## Al(CH₃)₃Cl on Al/Cu-terminated η2-CuAl(001) (axis setting b < c < a)
RPBE//rev-vdW-DF2 results
remark: the same calculation in rev-vdW-DF2 missed its lab check
formation energy (reference phases: Al(s), CH₄(g), HCl(g), H₂(g)): 0.38 eV